Formula, Symmetry, System, Theory, Result
TlCsF₄, Pbcm, substitutional chromium on the thallium site (Cr_{Tl}), "the study of a defect (r²SCAN, along one configuration coordinate)", full width at half-maximum (FWHM) of the defect-related PL band at 300 K 0.73 eV; Huang–Rhys parameter S of the defect center 23.8
Al₇GaN₈, Cm, substitutional magnesium on the aluminum site (Mg_{Al}), "the study of a defect (r²SCAN, along one configuration coordinate)", full width at half-maximum (FWHM) of the defect-related PL band at 300 K 0.53 eV; Huang–Rhys parameter S of the defect center 8.2
Al₁₇O₂₁N₃, P1, substitutional cobalt on the aluminum site (Co_{Al}), "the study of a defect (r²SCAN, along one configuration coordinate)", full width at half-maximum (FWHM) of the defect-related PL band at 300 K 0.74 eV; Huang–Rhys parameter S of the defect center 14.2
Cd₅OS₄, I4̄m2, substitutional arsenic on the sulfur site (As_{S}), "the study of a defect (r²SCAN, along one configuration coordinate)", full width at half-maximum (FWHM) of the defect-related PL band at 300 K 0.32 eV; Huang–Rhys parameter S of the defect center 10.7
N3S3F3, R-3, Sb on S's site, "the study of a defect (r²SCAN+rVV10, along one configuration coordinate)", full width at half-maximum (FWHM) of the defect-related PL band at 300 K 0.61 eV; Huang–Rhys parameter S of the defect center 19.9
Sb₈Se₉S₃, P1̄, substitutional nickel on the antimony site (Ni_{Sb}), "the study of a defect (r²SCAN+rVV10, along one configuration coordinate)", full width at half-maximum (FWHM) of the defect-related PL band at 300 K 0.36 eV; Huang–Rhys parameter S of the defect center 19.7
Cu2InAlTe4, I-4, Mn on Cu's site, "the study of a defect (r²SCAN+rVV10, along one configuration coordinate)", full width at half-maximum (FWHM) of the defect-related PL band at 300 K 0.15 eV
Cu₃PSe₂S₂, Pmn2₁, substitutional ruthenium on the phosphorus site (Ru_{P}), "the study of a defect (r²SCAN, along one configuration coordinate)", full width at half-maximum (FWHM) of the defect-related PL band at 300 K 0.11 eV
wurtzite AlN, P6₃mc, substitutional vanadium on the aluminum site, "the study of a defect (r²SCAN, along one configuration coordinate)", full width at half-maximum (FWHM) of the defect-related PL band at 300 K 0.64 eV; Huang–Rhys parameter S of the defect center 8.2
Au2(SeO3)2(SeO4), Cmc21, Ru on Se's site, "the study of a defect (r²SCAN+rVV10, along one configuration coordinate)", full width at half-maximum (FWHM) of the defect-related PL band at 300 K 0.41 eV; Huang–Rhys parameter S of the defect center 4.2
AgMoO₆P, P2₁/c, substitutional tantalum on the molybdenum site (Ta_{Mo}), "the study of a defect (r²SCAN, along one configuration coordinate)", full width at half-maximum (FWHM) of the defect-related PL band at 300 K 0.58 eV; Huang–Rhys parameter S of the defect center 13.2
AlInP₂, P4̄m2, substitutional vanadium on the indium site, "the study of a defect (r²SCAN, along one configuration coordinate)", full width at half-maximum (FWHM) of the defect-related PL band at 300 K 0.20 eV
Zn2Mo3O8, P63mc, Fe on Mo's site, "the study of a defect (r²SCAN, along one configuration coordinate)", full width at half-maximum (FWHM) of the defect-related PL band at 300 K 0.50 eV; Huang–Rhys parameter S of the defect center 16.3
MgV2O6, C2/m, Ni on Mg's site, "the study of a defect (r²SCAN, along one configuration coordinate)", full width at half-maximum (FWHM) of the defect-related PL band at 300 K 0.61 eV; Huang–Rhys parameter S of the defect center 9.0
HgMg₃S₄, P4̄3m, substitutional antimony on the sulfur site (Sb_{S}), "the study of a defect (r²SCAN, along one configuration coordinate)", full width at half-maximum (FWHM) of the defect-related PL band at 300 K 0.40 eV; Huang–Rhys parameter S of the defect center 14.3
ZnCu₂SiTe₂Se₂, C2, substitutional cobalt on the silicon site (Co_{Si}), "the study of a defect (r²SCAN, along one configuration coordinate)", full width at half-maximum (FWHM) of the defect-related PL band at 300 K 0.12 eV
Sn₂Be₂AsP₃, C2, substitutional nickel on the tin site (Ni_{Sn}), "the study of a defect (r²SCAN, along one configuration coordinate)", full width at half-maximum (FWHM) of the defect-related PL band at 300 K 0.21 eV; Huang–Rhys parameter S of the defect center 4.2
cubic Ti₃Zn₂O₈, -, substitutional indium on the titanium site (In_{Ti}), "the study of a defect (r²SCAN, along one configuration coordinate)", full width at half-maximum (FWHM) of the defect-related PL band at 300 K 0.64 eV; Huang–Rhys parameter S of the defect center 21.5
Zn₂Cd₂TeSe₃, C2, substitutional copper on the zinc site (Cu_{Zn}), "the study of a defect (r²SCAN+rVV10, along one configuration coordinate)", full width at half-maximum (FWHM) of the defect-related PL band at 300 K 0.24 eV; Huang–Rhys parameter S of the defect center 10.5
PNF₂, Cmc2₁, substitutional germanium on the phosphorus site (Ge_{P}), "the study of a defect (r²SCAN+rVV10, along one configuration coordinate)", full width at half-maximum (FWHM) of the defect-related PL band at 300 K 0.79 eV; Huang–Rhys parameter S of the defect center 11.6
SnIn₂MgAs₄, I4̄2m, substitutional iron on the tin site (Fe_{Sn}), "the study of a defect (r²SCAN+rVV10, along one configuration coordinate)", full width at half-maximum (FWHM) of the defect-related PL band at 300 K 0.19 eV; Huang–Rhys parameter S of the defect center 4.7
Al₇YN₈, Cm, substitutional manganese on the aluminum site (Mn_{Al}), "the study of a defect (r²SCAN, along one configuration coordinate)", full width at half-maximum (FWHM) of the defect-related PL band at 300 K 0.55 eV; Huang–Rhys parameter S of the defect center 10.2
SnBeAsP, Cc, substitutional titanium on the tin site (Ti_{Sn}), "the study of a defect (r²SCAN, along one configuration coordinate)", full width at half-maximum (FWHM) of the defect-related PL band at 300 K 0.17 eV
Mg₂Si₂As₃P, C2, substitutional iridium on the silicon site (Ir_{Si}), "the study of a defect (r²SCAN, along one configuration coordinate)", full width at half-maximum (FWHM) of the defect-related PL band at 300 K 0.25 eV; Huang–Rhys parameter S of the defect center 6.8